DFT results

compound, case, functional, remark, "log10 k_fwd (k_fwd in s⁻¹, adsorbed reactant) at 400 °C"
amorphous SiO2 with 4.1 OH per 100 Å² of surface, "reaction [C2H3O2]* + MoO2Cl2 → Cl* + [C2H3O2]MoO2Cl at a full inhibitor layer of acetic acid (bound by AcOH + OH* → C2H3O2* + H2O; 3.4 per nm²), 1.45 nm² supercell, gas pressure 10 Pa", transition-state theory on optB88-vdW//r2SCAN+rVV10, not checked against measurements; a higher saddle may lie on the way; an unconfirmed saddle; one patch of a glass that a learned potential made; the slab has a lower form; with estimated vibrations, 1.3